Computed values

| compound | symmetry | case | expt. | functional | result |
|---|---|---|---|---|---|
| YTi3 | P63/mmc | on the lattice of YZr3 | - | DFT (r2SCAN) | density of states within about 0.2 eV of the Fermi level 1.724 states/eV per atom |
| TiTaGe2Si2 | C2 | - | - | AM05 | density of states within about 0.2 eV of the Fermi level 0.301 states/eV per atom |
| NiTa | P4/nmm | - | - | hybrid DFT (HSE06) | density of states within about 0.2 eV of the Fermi level 0.413 states/eV per atom; mean Fermi velocity 5.692 10⁵ m/s |
| Al2GaLuSe6 | R3m | - | - | DFT-PBEsol | hole mass (harmonic mean over directions) 0.448 m_e; shear modulus (Hill average) 17.28 GPa; Young's modulus (Hill average) 43.74 GPa; elastic constant C11 94.32 GPa; elastic constant C12 29.60 GPa |
| AlLa3C | Pm-3m | - | - | OFR2 | density of states within about 0.4 eV of the Fermi level 0.775 states/eV per atom |
| MgSn4Se5 | C2/m | - | - | hybrid DFT (HSE06) | volume 26 Å³ per atom |
| TiSeTe | C2/m | on the lattice of HfSeTe | - | r2SCAN+rVV10+SOC | density of states within about 0.2 eV of the Fermi level 0.321 states/eV per atom |
| FeSr2H6 | Fm-3m | - | - | DFT (r2SCAN) | volume 11 Å³ per atom |
| InHgCsBr6 | P312 | - | - | DFT (r2SCAN) | volume 40 Å³ per atom |
| In3Ti | I4/mmm | - | - | r2SCAN+D3(BJ) | formation energy -0.2 eV per atom |
| Cu2Zr3Hf | P4mm | - | - | PET-OMAD-S (machine-learned potential) | bulk modulus 107 GPa |
| Ca3MgAs2N6 | P1 | - | - | PET-OMat-S (machine-learned potential) | volume 15 Å³ per atom |
| Ba2AuO2Br | R-3m | - | - | BLYP | lowest optical phonon at the zone centre (negative if imaginary) 38.00 cm⁻¹; mean electronic relative permittivity 3.563; long-wavelength refractive index (mean over directions) 1.888; birefringence (extraordinary less ordinary index) 0.043 |
| PtZr6Si2 | P-62m | - | - | PET-MAD-S 1.6 (machine-learned potential) | bulk modulus 114 GPa |
| Al3InPSb3 | R3m | uniaxially strained by -1% along [11-20] | - | hybrid DFT (HSE06) | lattice constant c 42.25 Å; density 4.356 g/cm³; mean distance to the nearest neighbour 2.571 Å; shortest distance from P to its first shell of neighbours 2.365 Å; longest distance from P to its first shell of neighbours 2.614 Å; mean transverse strain 0.247 % |
| L10 PdMn | P4/mmm | +0.5% biaxial strain parallel to (001) | unstrained PdMn (CuAuI type, P4/mmm): ordered moment 4.4 μB (for Mn, 298 K, neutron diffraction) | LAK | density of states within about 0.4 eV of the Fermi level 0.303 states/eV per atom; largest spin moment on one atom 4.143 μB |